First-principles data

When Ba substituting for Sr in SrTiVO5 (C2/c) (1 in 4) is calculated with DFT-PBEsol, the DOS near E_F (about ±0.4 eV) is 0.404 states/eV per atom, the degree of spin polarisation around E_F is 54.72 %, the net spin magnetic moment per cell is 3.941 μB and the largest atomic spin magnetic moment is 0.584 μB.

When CuAl2AsSe2 (I-4m2) is calculated with DFT-HSE06, the calculated band gap is 1.85 eV.

When Mo substituting for Ti in LiNbO3-type MgTiO3 (R3c) (1 in 8) is calculated with DFT-r2SCAN, the net spin magnetic moment per cell is 1.999 μB and the largest atomic spin magnetic moment is 1.553 μB.

We ran GAM on B(N) in Hf3AlN (Cmcm) (1 of 6 replaced) and found that its DOS near E_F (about ±0.4 eV) is 0.495 states/eV per atom.

We ran PET-OMat-S (machine-learned potential) on a neutral vanadium antisite on the Hf site in Hf2V3Rh (R-3m) (24-atom simulation cell, with respect to the elemental phases) and found that its formation energy E_f is 1.12 eV.

When MgCoGe (P4/nmm) is calculated with DFT-PBEsol, the formation energy per atom is -0.33 eV/atom.

When Y2Sc3GaN6 (C2/m) is calculated with DFT-r2SCAN, the mean atomic volume is 12.3 Å^3/atom.

When the (010) surface of Sc2S2Te (Immm) (5.1 Å slab) is calculated with HISS, the calculated band gap is 3.09 eV.

We ran DFT (LDA) on V(Al)^{0} (next to 6 Al and 6 Zr) in HfZr3Al2C2 (P3m1) (32-atom simulation cell, with respect to the elemental phases) (remark: doubtful: it includes the strain energy of another functional's geometry) and found that its formation energy E_f is 2.74 eV.

We ran MS0 on V(C)^{0} (site 2 of 3) in SnSi5C6 (P-4m2) (48-atom supercell) (remark: doubtful) and found that its net spin magnetic moment per cell is 0.250 μB and its largest atomic spin magnetic moment is 0.026 μB.

We ran r2SCAN+rVV10 on ordered In4.5Ga0.5Sn (P4/mmm) and found that its DOS near E_F (about ±0.4 eV) is 0.463 states/eV per atom.

We ran HISS on the (010) surface of ordered SnS0.5Te0.5 (Pmc21) (4.6 Å slab) (remark: doubtful: it includes the strain energy of another functional's geometry) and found that its E_surf is 0.14 J/m^2.